Simulation summary

tetragonal BaHfN2 (P4/nmm, no. 129)
functional: AMSET without the carriers' screening of phonons (r2SCAN's bands fitted to HSE06's, with spin-orbit coupling)
μ_e (AMSET, 600 K): 21 cm²/(V s)
(S²σ)_max (n-type, T = 600 K, AMSET): 5.4 μW/(cm K²)
AMSET thermopower at n = 10¹⁹ cm⁻³ and T = 600 K: -313 μV K⁻¹
peak dimensionless figure of merit for electron carriers at 600 K with an assumed phonon thermal conductivity κ_ph: 0.26
AMSET electron mobility along the second-best axis at 600 K: 31 cm²/(V s)
Fröhlich scattering rate for electrons in the pristine material at 600 K: 235.7 per ps